First-principles data

- ordered Mg<sub>0.25</sub>Cd<sub>0.25</sub>Zn<sub>0.5</sub>O (space group Amm2, No. 38), +1.5% [010] uniaxial strain, lateral dimensions fixed: PBE (remark: doubtful) ⟨ε<sub>∞</sub>⟩ 5.053, long-wavelength refractive index n<sub>∞</sub> averaged over polarisation directions 2.248